## Na2O13W4 (P-1)
r²SCAN results
magnetic moment per atom: 0.0 μB per atom

## AlB3Ga2 (P-3)
r²SCAN results
magnetic moment per atom: 0.0 μB per atom

## CoCr5Ga3 (I4mm)
r²SCAN results
remark: the magnetic order is undecided
magnetic moment per atom: 0.0 μB per atom

## InGe3N3 (P21/c)
r²SCAN results
magnetic moment per atom: 0.0 μB per atom

## MnPdGa (P63/mmc)
r²SCAN results
magnetic moment per atom: 1.3 μB per atom

## AlMoNbO7 (Pnma)
r2SCAN+rVV10 results
magnetic moment per atom: 0.0 μB per atom

## O5VW (P4/n)
r2SCAN+U+rVV10 results
magnetic moment per atom: 0.0 μB per atom

## Co2Ru5 (P-6)
r²SCAN results
magnetic moment per atom: 0.0 μB per atom

## Ta2VBi (P-3m1)
r2SCAN+rVV10 results
magnetic moment per atom: 0.0 μB per atom

## O6RuSr3Y (R-3c)
r²SCAN results
remark: the magnetic order is undecided
magnetic moment per atom: 0.1 μB per atom

## Ag2CoGe2Te5 (Pmma)
r2SCAN+rVV10 results
magnetic moment per atom: 0.0 μB per atom

## CsO2Ru (Cmcm)
r²SCAN results
magnetic moment per atom: 0.0 μB per atom

## Ru7C (P-6m2)
r²SCAN results
magnetic moment per atom: 0.0 μB per atom

## ScNi (Pm-3m)
r²SCAN results
magnetic moment per atom: 0.0 μB per atom

## GaZr2MoN5 (P3)
r²SCAN results
magnetic moment per atom: 0.0 μB per atom

## Cs26B2P6Te7 (P-3)
r²SCAN results
magnetic moment per atom: 0.0 μB per atom